* InGaZnO$_{4}$ with an amorphous structure, O atom (bonded to 2 In and 1 Ga; 3.67 Å from the defect) at an O vacancy holding one H (charge -1; as H on metal; the missing O was bonded to 1 In, 1 Ga and 2 Zn; nearest metals Ga at 2.0 Å, In at 2.1 Å, Zn at 2.3 Å, Zn at 2.4 Å and In at 3.6 Å): LAK on r²SCAN geometries (remark: such values missed their lab check; a learned potential made the glass; it may ionize in a larger cell; metals trap two of the electrons, and in HSE06 such forms are almost never as stable as charge +1) quadrupole coupling C_Q of ¹⁷O 5.03 MHz